| Crystal | Symmetry | System | Functional | Remark | Result |
|---|---|---|---|---|---|
| trigonal tin platinum sulfide (Sn<sub>4</sub>PtS<sub>10</sub>) | No. 164 | neutral tin vacancy (site 2 of 2), 45-atom cell | RS-DDH+SOC | - | calculated widest gap near the Fermi level 0.873 eV; calculated gap between filled and empty levels 0.873 eV |
| monoclinic TaNb<sub>2</sub>Al<sub>9</sub> intermetallic | No. 12 | (100) surface, 12.8 Å film | TASK | - | work function 3.94 eV |
| monoclinic Y<sub>8</sub>SbB<sub>18</sub> | No. 15 | far pair | PBEsol | - | density of states within about 0.4 eV of the Fermi level 0.279 states/eV per atom |
| monoclinic Mg<sub>3</sub>Y<sub>2</sub>Lu<sub>2</sub>Co<sub>2</sub> intermetallic | No. 10 | - | AM05 | - | density of states within about 0.4 eV of the Fermi level 0.896 states/eV per atom |
| tetragonal ScTa<sub>4</sub>Fe<sub>5</sub> intermetallic | No. 123 | (110) surface, 4.3 Å film | r²SCAN | doubtful | work function 4.25 eV |
| CdZn3S2Te2 | Pm | neutral Cd interstitial, 32-atom cell, from the pure elements | AM05 | doubtful: it includes the strain energy of another functional's geometry | formation energy 2.16 eV |
| monoclinic zirconium platinum silicide (Zr<sub>2</sub>PtSi<sub>2</sub>) | No. 12 | - | r²SCAN+SOC | - | density of states within about 0.4 eV of the Fermi level 0.508 states/eV per atom |
| W3MoSe2Te6 | P3m1 | neutral W interstitial, 36-atom cell | r²SCAN+rVV10 | doubtful: the cells may differ in a second way, such as a distortion that only some of them made, so their differences needn't come from the stated change | calculated gap between filled and empty levels 0.000 eV |
| VRh5 | Cmmm | (010) surface, 5.6 Å film | v2-sregTM | - | density of states within about 0.2 eV of the Fermi level 0.970 states/eV per atom |
| tetragonal SrY<sub>2</sub>Sn<sub>9</sub> intermetallic | No. 123 | indium replacing tin (site 1 of 4), 1 in 18 | PBEsol | - | density of states within about 0.4 eV of the Fermi level 0.451 states/eV per atom |
| tetragonal barium copper germanide (BaCuGe<sub>3</sub>) | No. 107 | (100) surface, 4.5 Å film | HSE06 | - | density of states within about 0.2 eV of the Fermi level 0.502 states/eV per atom |
| monoclinic InSbTe<sub>3</sub> | No. 10 | - | LDA | - | density of states within about 0.4 eV of the Fermi level 0.403 states/eV per atom |